Simulation summary

orthorhombic SnSi₂ (Imma) by DFT-r2SCAN → near-Fermi-level density of states (DOS, window half-width ≈ 0.2 eV) 0.076 states/eV per atom
tetragonal Co₅Al₄Ge (P4/mmm) by DFT (LDA) → near-Fermi-level density of states (DOS, window half-width ≈ 0.2 eV) 0.540 states/eV per atom, spin polarization near the Fermi level 24.53 %, largest atomic spin magnetic moment 0.524 μB